DFT results

monoclinic intermetallic Co3Cu2 (C2/m) (biaxial ε_∥ = +0.8%, (100) plane) was studied in PBEsol, where its near-Fermi-level density of states (DOS, window half-width ≈ 0.2 eV) equals 1.031 states/eV per atom, its spin polarization near the Fermi level equals -68.38 %, its highest spin magnetic moment among all atomic sites equals 1.622 μB, its ΔE vs. the undeformed cell equals 0.716 meV/atom and its average in-plane stress (tensile positive) equals 1.752 GPa.
body-centered cubic W was studied in PBEsol, where its near-Fermi-level density of states (DOS, window half-width ≈ 0.2 eV) equals 0.460 states/eV per atom, its mean Fermi velocity ⟨v_F⟩ equals 8.226 10⁵ m/s, its isotropic shear modulus μ (Hill approximation) equals 158.5 GPa, its isotropic Young's modulus in the Voigt–Reuss–Hill (VRH) scheme equals 408.9 GPa, its elastic modulus C11 equals 547.5 GPa and its elastic modulus C12 equals 212.4 GPa. Experiment gives it a shear modulus of 161 GPa (polycrystal, 293 K), a Young's modulus of 415 GPa (293 K), a C11 of 501 GPa (cubic, single crystal, 293 K) and a C12 of 198 GPa (bcc, single crystal, 298 K).
Within r2SCAN, trigonal intermetallic IrAl (P3m1) is found to have a near-Fermi-level density of states (DOS, window half-width ≈ 0.2 eV) of 0.471 states/eV per atom.
Within r2SCAN+rVV10, Au2AgIn2 (P3m1) (at 2 GPa) (remark: doubtful) is found to have a near-Fermi-level density of states (DOS, window half-width ≈ 0.2 eV) of 0.331 states/eV per atom.
rhombohedral Ti2CN (R-3m) (biaxial ε_∥ = -2%, (0001) plane) was studied in PBE, where its near-Fermi-level density of states (DOS, window half-width ≈ 0.2 eV) equals 0.326 states/eV per atom, its ΔE vs. the undeformed cell equals 14.49 meV/atom and its average in-plane stress (tensile positive) equals -12.00 GPa.
Within WC, L21-TiNi2Al is found to have a near-Fermi-level density of states (DOS, window half-width ≈ 0.2 eV) of 0.852 states/eV per atom and a mean Fermi velocity ⟨v_F⟩ of 3.086 10⁵ m/s.
B1 CdTe (uniaxial strain ε = -1.5% along [110]) was studied in revTPSS, where its near-Fermi-level density of states (DOS, window half-width ≈ 0.2 eV) equals 0.388 states/eV per atom and its mean Fermi velocity ⟨v_F⟩ equals 5.324 10⁵ m/s.
orthorhombic intermetallic CaMgMn2Bi4 (Pmm2) (at a pressure of 6 GPa) was studied in PBEsol, where its near-Fermi-level density of states (DOS, window half-width ≈ 0.2 eV) equals 0.521 states/eV per atom and its highest spin magnetic moment among all atomic sites equals 3.260 μB.